Simulation summary

1. CsCdP (space group P-6m2, #187): DFT (LDA) (remark: without LO-TO splitting) highest zone-center phonon 296 cm⁻¹